CaF2 (Fm-3m), He migration by the interstitial mechanism, path: the lowest for long-range travel, charge 0
functional: PBEsol
remark: not checked against measurements
migration barrier: 1.44 eV
migration volume ΔVm = ∂Em/∂P: 6.7 Å3
dE_m/dε for in-plane biaxial strain, (001) plane (ε > 0 in tension, min. over orientations): -56 meV/%
biaxial strain sensitivity of the activation energy for migration, (001) plane, tension positive, signed maximum over orientations: -50 meV/%
minimum strain derivative of the migration barrier over orientations, uniaxial stress along [110] (tensile strain positive): -25 meV/%
maximum strain derivative of the migration barrier over orientations, uniaxial stress along [110] (tensile strain positive): -2 meV/%

diffusion of the pair of substitutional Al and a vacancy on Ta sites in bulk WC-type TaN
functional: PBEsol
remark: not checked against measurements; not relaxed in its magnetic state
migration energy: 3.39 eV

diffusion of the pair of substitutional Cl and a vacancy on Rh sites in bulk CsCl-type RhAl
functional: RPBE
remark: not checked against measurements
migration energy: 3.39 eV

cubic TiN (Fm-3m, cubic), vacancy-mediated migration of Be, Ti-site substitutional–vacancy pair, vacancy also on the Ti site
functional: RPBE on r2SCAN geometries
remark: not checked against measurements; activation energies built on it missed their lab check
3D migration barrier: 2.75 eV
peak energy of the highest impurity–vacancy exchange step, measured from the most strongly bound impurity–vacancy pair: 2.75 eV